Simulation summary

Hg$_2$At$_3$Br (space group Cm) / r²SCAN+D3(BJ) / electron band mass 0.28 m_0